Computed values

| Crystal | Space group | Case | experimental value | Theory | Remark | Result |
|---|---|---|---|---|---|---|
| Nb3B4 | Immm, orthorhombic | +1.5% shear deformation between [010] and [001] | - | HISS | - | DOS within ~0.2 eV of EF 0.236 states/eV per atom; elastic strain energy 1.915 meV atom⁻¹; shear stress τ 4.028 GPa |
| Hf2CSe MAX phase | - | - | - | DFT (PBEsol) | - | DOS within ~0.2 eV of EF 0.173 states/eV per atom; polycrystalline shear modulus in the Voigt-Reuss-Hill approximation 124.2 GPa; Young's modulus (Voigt–Reuss–Hill average) 301.0 GPa; elastic modulus C11 313.9 GPa; elastic modulus C12 85.65 GPa; elastic modulus C13 109.8 GPa |
| Nb3CrC4 | Pm-3m, cubic | biaxially strained by +1% in the (001) plane | - | MS1 | - | DOS within ~0.2 eV of EF 0.289 states/eV per atom; spin polarisation of the electronic states near the Fermi level -6.12 %; highest spin magnetic moment among all atomic sites 2.401 μ_B; elastic strain energy 4.626 meV atom⁻¹; average in-plane stress (tensile positive) 6.942 GPa |
| TiPdNi2Ge2 | P4mm, tetragonal | - | - | SCAN | - | DOS within ~0.2 eV of EF 1.016 states/eV per atom |
| Na3HgF6 | R3, rhombohedral | external pressure of 12 GPa | - | BLYP | doubtful: the average over energy may be far from the value at the Fermi level itself, and can even change the other way | DOS within ~0.2 eV of EF 0.965 states/eV per atom |
| osbornite (titanium nitride) | - | - | shear modulus = 173 GPa (Brillouin scattering), Young's modulus = 350 GPa, C11 = 625 GPa (cubic), C12 = 171 GPa (cubic) | DFT (PBEsol) | - | DOS within ~0.2 eV of EF 0.401 states/eV per atom; Fermi-surface average of vF 7.327 10⁵ m/s; polycrystalline shear modulus in the Voigt-Reuss-Hill approximation 199.4 GPa; Young's modulus (Voigt–Reuss–Hill average) 489.9 GPa; elastic modulus C11 640.2 GPa; elastic modulus C12 131.1 GPa |
| Ti3Nb2Zn | Cmmm, orthorhombic | - | - | rSCAN | - | DOS within ~0.2 eV of EF 1.277 states/eV per atom |
| Ag5Sn | C2, monoclinic | biaxially strained by -3% in the (100) plane, cell otherwise fixed | - | r2SCAN+SOC | - | DOS within ~0.2 eV of EF 0.262 states/eV per atom |
| Sc2CSb | P63/mmc | - | - | WC | - | DOS within ~0.2 eV of EF 0.293 states/eV per atom |
| TaRh2 | Cmcm, orthorhombic | biaxially strained by -2.4% in the (010) plane | - | DFT (PBEsol) | - | DOS within ~0.2 eV of EF 0.683 states/eV per atom; elastic strain energy 22.00 meV atom⁻¹; average in-plane stress (tensile positive) -10.20 GPa |
| W2Mo | Cmcm, orthorhombic | - | - | DFT (r2SCAN) | - | DOS within ~0.2 eV of EF 0.453 states/eV per atom |
| VSn | R-3m, rhombohedral | in the SiSn lattice | - | DFT (r2SCAN) | - | DOS within ~0.2 eV of EF 0.969 states/eV per atom; spin polarisation of the electronic states near the Fermi level 16.78 %; highest spin magnetic moment among all atomic sites 2.974 μ_B |